Simulation summary

Mg2Ni3Si Laves phase(11-20) slab, spin-unpolarized; r²SCAN; surface formation energy 1.99 J/m²
Ag16InB15Se32(100) slab (I-4); r²SCAN (remark: perhaps lowered by a distortion); surface formation energy 0.48 J/m²
Ag3AsSe4(101) slab (I-42m); r²SCAN; surface formation energy 0.20 J/m²
BaSm2Te4(201) slab (Pnma); r²SCAN+rVV10 (remark: may be polar); surface formation energy 0.67 J/m²
Li2(BF4)F(22-1) slab (C2/c); r²SCAN; surface formation energy 0.26 J/m²
Ti2NbSi(210) slab (P42/n); r²SCAN; surface formation energy 2.29 J/m²
Zn8ScIn8Al7O32(110) slab (Fmm2); r²SCAN; surface formation energy 1.24 J/m²
Cu8As(310) slab (I4/mmm); r²SCAN; surface formation energy 1.28 J/m²
Hg12Cd11VO24(11-1) slab (C2/m); r²SCAN; surface formation energy 0.55 J/m²
LaMgGa (P-62m), (20-21) surface; r²SCAN; surface formation energy 1.05 J/m²
Hg3BeTe4(100) slab (P-43m); r²SCAN+rVV10; surface formation energy 0.27 J/m²
YWN2(212) slab (Pnma); r²SCAN; surface formation energy 1.95 J/m²
Li2SiTe3 (Cc), (111) surface; r²SCAN; surface formation energy 0.31 J/m²
Hf8C2O(110) slab (C2/m); r²SCAN; surface formation energy 2.09 J/m²
K2Nb3Se6 (R32), (0001) surface; r²SCAN; surface formation energy 0.36 J/m²
orthorhombic zinc silicon nitride(320) slab; r²SCAN (remark: may be polar); surface formation energy 2.36 J/m²